Simulation summary

When magnesium- and tantalum-codoped wurtzite AlN, with 16.7% and 8.33% of cation sites occupied, respectively (Al36Mg8Ta4N48 SQS (one configuration), (0001) film strained biaxially by +3%, homogeneous +P to -P or reverse switching through the layered hexagonal structure) is calculated with DFT (PBEsol) (remark: not checked against measurements), the switching barrier is 94.9 meV per formula unit, the energy of the reversed state relative to the start, with the dopants left in place is 5.8 meV per formula unit and the spontaneous polarization (half the charge switched along c) is 108.3 μC/cm².
When polar orthorhombic (Pca21) HfO2 with Sn on 6.25% of the cation sites (stress-free, one quasi-random Hf30Sn2O64 cell, uniform polarization reversal with the polar and spacer layers swapping roles) is calculated with r2SCAN meta-GGA (remark: not checked against measurements), the switching barrier is 43.7 meV per formula unit, the energy of the reversed state relative to the start, with the dopants left in place is 0.0 meV per formula unit and the spontaneous polarization (half the charge switched along c) is 50.1 μC/cm².
When polar orthorhombic HfO2 with Ce substituting for 6.25% of the cations ((001) film, in-plane biaxial strain 0%, a single quasi-random Hf30Ce2O64 configuration, best (lowest) unconstrained path found for reversing P in 32 f.u.) is calculated with HSE06 on r²SCAN+rVV10 geometries (remark: not checked against measurements), the switching barrier is 41.7 meV per formula unit.
We ran DFT (PBEsol) on polar orthorhombic Hf0.5Zr0.5O2 with Ce substituting for 25% of the cations (unstressed, one Hf12Zr12Ce8O64 SQS, uniform polarization inversion, polar → tetragonal → reversed polar) (remark: not checked against measurements) and found that its switching barrier is 10.6 meV per formula unit, its energy of the reversed state relative to the start, with the dopants left in place is -2.2 meV per formula unit and its spontaneous polarization (half the charge switched along c) is 38.9 μC/cm².
When cation-codoped polar orthorhombic ZrO2 containing Al (12.5% of cation sites) and Nb (12.5% of cation sites) (zero stress, single Zr24Al4Nb4O64 SQS, lowest-energy unconstrained switching path found, 32 f.u. reversed) is calculated with HSE06 on r²SCAN+rVV10 geometries (remark: not checked against measurements), the switching barrier is 4.1 meV per formula unit.
We ran DFT-LDA on polar o-ZrO2 with 6.25% of the cations replaced by Sc and 1.56% of the O sites left vacant as compensation (uniform cation-plane-crossing switching path through Pbcm (oxygen crosses), (111) film, ε_biax = +1%, one quasirandom Zr30Sc2O63 cell) (remark: not checked against measurements) and found that its switching barrier is 143.3 meV per formula unit, its energy of the reversed state relative to the start, with the dopants left in place is -1.2 meV per formula unit and its spontaneous polarization (half the charge switched along c) is 67.6 μC/cm².
When polar orthorhombic Hf0.5Zr0.5O2 with Ti substituting for 9.38% of the cations (zero stress, single Zr15Hf14Ti3O64 SQS, lowest-energy unconstrained switching path found, 32 f.u. reversed) is calculated with DFT (PBEsol) (remark: not checked against measurements; may be too low; the saddle is unconfirmed), the switching barrier is 32.8 meV per formula unit.
We ran r²SCAN+rVV10 on polar o-Hf0.5Zr0.5O2 with 3.12% of the cations replaced by Ca and 1.56% of the O sites left vacant as compensation (uniform cation-plane-crossing switching path through Pbcm (oxygen crosses), (001) film, ε_biax = +1%, one quasirandom Zr16Hf15CaO63 cell) (remark: not checked against measurements) and found that its switching barrier is 152.6 meV per formula unit, its energy of the reversed state relative to the start, with the dopants left in place is 0.8 meV per formula unit and its spontaneous polarization (half the charge switched along c) is 67.0 μC/cm².
We ran HSE06 on r²SCAN+rVV10 geometries on GaN (wurtzite), In content 16.7% of cation sites (zero stress, single Ga40In8N48 SQS, lowest-energy unconstrained switching path found, 48 f.u. reversed) (remark: not checked against measurements) and found that its switching barrier is 110.6 meV per formula unit.
We ran r2SCAN meta-GGA on AlN (wurtzite), Cr content 33.3% of cation sites (zero stress, single Al32Cr16N48 SQS, lowest-energy unconstrained switching path found, 48 f.u. reversed) (remark: not checked against measurements; a structure has almost no gap, so the k-mesh may be too coarse; the saddle is unconfirmed; an electronic state is unsure) and found that its switching barrier is 80.1 meV per formula unit.
We ran DFT (PBEsol) on ferroelectric Pca21-phase Hf0.75Zr0.25O2 with uncompensated V_O (1.56% of O sites) (σ = 0, Hf24Zr8O63 SQS (one configuration), homogeneous P reversal through Pbcm, O anions traversing the metal planes) (remark: not checked against measurements) and found that its switching barrier is 150.8 meV per formula unit, its energy of the reversed state relative to the start, with the dopants left in place is 1.4 meV per formula unit and its spontaneous polarization (half the charge switched along c) is 66.6 μC/cm².
We ran DFT-LDA on wurtzite ZnO with Mg on 50% of the cation sites, with the dopants confined to every second basal plane (stress-free, Zn24Mg24O48 cell, uniform polarization reversal through the layered hexagonal structure) (remark: not checked against measurements) and found that its switching barrier is 31.7 meV per formula unit and its energy of the reversed state relative to the start, with the dopants left in place is 0.1 meV per formula unit.
When polar orthorhombic ZrO2 with Sn substituting for 18.8% of the cations (σ = 0, Zr26Sn6O64 SQS (one configuration), homogeneous P reversal through Pbcm, O anions traversing the metal planes) is calculated with r²SCAN+rVV10 (remark: not checked against measurements), the switching barrier is 131.5 meV per formula unit, the energy of the reversed state relative to the start, with the dopants left in place is 1.5 meV per formula unit and the spontaneous polarization (half the charge switched along c) is 75.0 μC/cm².
When ferroelectric Pca21-phase HfO2 with uncompensated V_O (1.56% of O sites) ((111) film at 0% biaxial strain, Hf32O63 cell, uniform polarization reversal with the polar and spacer layers swapping roles) is calculated with DFT (PBEsol) (remark: not checked against measurements; another path to the same state is lower), the switching barrier is 92.1 meV per formula unit.
We ran DFT (PBEsol) on wurtzite GaN with 4.17% Be on the cation sublattice and 4.17% O on the anion sublattice (zero stress, single Ga46Be2N46O2 SQS, homogeneous polarization switching via the nonpolar h-BN-like phase) (remark: not checked against measurements) and found that its switching barrier is 443.5 meV per formula unit, its energy of the reversed state relative to the start, with the dopants left in place is 0.9 meV per formula unit and its spontaneous polarization (half the charge switched along c) is 132.9 μC/cm².
When polar orthorhombic Hf0.5Zr0.5O2 with Ti substituting for 6.25% of the cations ((111) film, in-plane biaxial strain 0%, a single quasi-random Hf15Zr15Ti2O64 configuration, best (lowest) unconstrained path found for reversing P in 32 f.u.) is calculated with r2SCAN meta-GGA (remark: not checked against measurements), the switching barrier is 43.4 meV per formula unit.
When polar orthorhombic (Pca21) ZrO2 with Al on 6.25% of the cation sites and compensating vacancies on 1.56% of the O sites ((111) film at 0% biaxial strain, one quasi-random Zr30Al2O63 cell, uniform polarization reversal with oxygen crossing the cation planes, through Pbcm) is calculated with HSE06 on r²SCAN+rVV10 geometries (remark: not checked against measurements), the switching barrier is 161.9 meV per formula unit.
When Ga0.75Sc0.25N (wurtzite), In content 12.5% of cation sites (zero stress, single Ga30Sc12In6N48 SQS, lowest-energy unconstrained switching path found, 48 f.u. reversed) is calculated with DFT (PBEsol) (remark: not checked against measurements), the switching barrier is 85.8 meV per formula unit.
When FE-phase ZrO2 (Pca21) with [Sr] = 6.25% of cation sites, compensating [V_O] = 3.12% of O sites and the dopants filling consecutive cation c-planes one by one (homogeneous switching via polar/spacer layer exchange, stress-free Zr30Sr2O62 cell) is calculated with DFT-LDA (remark: not checked against measurements), the switching barrier is 66.4 meV per formula unit, the energy of the reversed state relative to the start, with the dopants left in place is 55.5 meV per formula unit and the spontaneous polarization (half the charge switched along c) is 46.5 μC/cm².
When wurtzite Al0.75Sc0.25N with Zr on 6.25% of the cation sites and compensating vacancies on 2.08% of the cation sites (stress-free, one quasi-random Al32Sc12Zr3N48 cell, lowest unconstrained path found for polarization reversal in 48 formula units) is calculated with DFT (PBEsol) (remark: not checked against measurements), the switching barrier is 46.7 meV per formula unit.
When cation-codoped polar orthorhombic HfO2 containing Al (3.12% of cation sites) and Nb (3.12% of cation sites) (zero stress, single Hf30AlNbO64 SQS, lowest-energy unconstrained switching path found, 32 f.u. reversed) is calculated with r2SCAN meta-GGA (remark: not checked against measurements), the switching barrier is 56.1 meV per formula unit.
When wurtzite AlN with Mg on 8.33% of the cation sites and Ti on 8.33% of the cation sites (stress-free, one quasi-random Al40Mg4Ti4N48 cell, uniform polarization reversal through the layered hexagonal structure) is calculated with HSE06 on r²SCAN+rVV10 geometries (remark: not checked against measurements), the switching barrier is 143.1 meV per formula unit.
We ran HSE06 on r²SCAN+rVV10 geometries on polar o-ZrO2 with 3.12% of the cations replaced by Sr and 1.56% of the O sites left vacant as compensation ((001)-oriented film at 0% epitaxial strain, biaxial, one Zr31SrO63 special quasirandom structure, uniform switching through the t-phase) (remark: not checked against measurements) and found that its switching barrier is 35.5 meV per formula unit.
When polar orthorhombic (Pca21) HfO2 with Sc on 6.25% of the cation sites and F on 3.12% of the anion sites (unstressed, one Hf30Sc2O62F2 SQS, uniform polarization inversion, polar → tetragonal → reversed polar) is calculated with DFT-LDA (remark: not checked against measurements), the switching barrier is 79.6 meV per formula unit, the energy of the reversed state relative to the start, with the dopants left in place is 6.6 meV per formula unit and the spontaneous polarization (half the charge switched along c) is 54.0 μC/cm².